Formula, Case, Method, Remark, Areal density of contacts from the film's O to the electrode's Zr [per nm²], Shortest length of contacts from the film's O to the electrode's Zr [Å], Mean length of contacts from the film's O to the electrode's Zr [Å], Areal density of contacts from the film's Hf to the electrode's Zr [per nm²], Shortest length of contacts from the film's Hf to the electrode's Zr [Å], Mean length of contacts from the film's Hf to the electrode's Zr [Å]
ferroelectric o-phase (Pca21) HfO2 (001) layer between two grounded Zr-terminated ZrB2 (0001) contacts, "8 cation planes thick, AlB2-type ZrB2 strained to fit the film, abrupt single-domain model, polarization counted from cubic fluorite, at the interface that the polarization points away from", r2SCAN+rVV10, not checked against measurements, 22.9, 2.20, 2.30, 28.0, 3.12, 3.61